Computed values

formula & symmetry & case & functional & result \\
\hline
Zr$_{3}$TaAl$_{2}$C$_{2}$ & #164 & - & rMGGAC & density of states N(E) averaged over approximately E$_{F}$ ± 0.4 eV 0.328 states/eV per atom \\
ZrNbPt$_{12}$Sb$_{2}$ & #139 & - & rev-vdW-DF2 & density of states N(E) averaged over approximately E$_{F}$ ± 0.4 eV 0.638 states/eV per atom \\
PdNi6Si4 & P3m1 & - & r2SCAN meta-GGA & density of states N(E) averaged over approximately E$_{F}$ ± 0.4 eV 0.479 states/eV per atom \\
Heusler TiCu$_{2}$Al & - & - & DFT (PBEsol) & density of states N(E) averaged over approximately E$_{F}$ ± 0.4 eV 0.473 states/eV per atom \\
Mo4TiSSe9 & P3m1 & - & r2SCAN+rVV10 & density of states N(E) averaged over approximately E$_{F}$ ± 0.4 eV 0.498 states/eV per atom; Voigt–Reuss–Hill shear modulus 29.52 GPa; E$_{Hill}$ 72.32 GPa; elastic modulus C$_{11}$ 146.7 GPa; elastic modulus C$_{12}$ 9.92 GPa; elastic modulus C$_{13}$ 24.97 GPa \\
PbSi$_{5}$Ge$_{6}$ & #156 & pressure: 1.5 GPa & MS2 & density of states N(E) averaged over approximately E$_{F}$ ± 0.4 eV 0.141 states/eV per atom \\
ordered Ge$_{1.25}$Si$_{1.75}$C & #6 & pressure: 15 GPa & TM & density of states N(E) averaged over approximately E$_{F}$ ± 0.4 eV 0.112 states/eV per atom \\
Si7C6Ge & R3m & - & rev-vdW-DF2 & density of states N(E) averaged over approximately E$_{F}$ ± 0.4 eV 0.143 states/eV per atom \\
In$_{4}$Ga$_{2}$N$_{3}$As$_{3}$ & #156 & - & TM & density of states N(E) averaged over approximately E$_{F}$ ± 0.4 eV 0.141 states/eV per atom \\
BiSb3Te6 & C2/m & C2/m order with 37% unlike pairs & r2SCAN meta-GGA & density of states N(E) averaged over approximately E$_{F}$ ± 0.4 eV 0.565 states/eV per atom \\
Co$_{6}$PdNi$_{5}$ & #71 & - & mTASK & density of states N(E) averaged over approximately E$_{F}$ ± 0.4 eV 0.733 states/eV per atom; spin polarisation of the electronic states near the Fermi level -69.01 %; highest spin magnetic moment among all atomic sites 2.130 μB \\
Hf$_{2}$IrPdSi$_{2}$ & #26 & - & HSE06 hybrid DFT & density of states N(E) averaged over approximately E$_{F}$ ± 0.4 eV 0.383 states/eV per atom \\
Pt$_{3}$Rh$_{2}$CuAl$_{6}$ & #65 & - & vdW-DF-C09 & density of states N(E) averaged over approximately E$_{F}$ ± 0.4 eV 0.308 states/eV per atom \\
Y$_{4}$GeBiSe$_{2}$ & #74 & under biaxial strain of -3% in the (001) plane, other dimensions fixed & r2SCAN meta-GGA & density of states N(E) averaged over approximately E$_{F}$ ± 0.4 eV 0.256 states/eV per atom; ΔE vs. the undeformed cell 31.00 meV per atom; mean in-plane normal stress in the tension-positive convention -6.744 GPa \\
NiGe$_{4}$ & #152 & biaxially strained by -1% in the (0001) plane & DFT (PBEsol) & density of states N(E) averaged over approximately E$_{F}$ ± 0.4 eV 0.384 states/eV per atom; ΔE vs. the undeformed cell 2.027 meV per atom; mean in-plane normal stress in the tension-positive convention -1.807 GPa \\
TiRh & #51 & - & DFT (PBEsol) & density of states N(E) averaged over approximately E$_{F}$ ± 0.4 eV 0.976 states/eV per atom; Voigt–Reuss–Hill shear modulus 60.94 GPa; E$_{Hill}$ 166.6 GPa; ν (Hill average) 0.366; polycrystalline longitudinal sound velocity 5.774 km/s; transverse sound velocity v$_{t}$ of the polycrystalline aggregate 2.651 km/s \\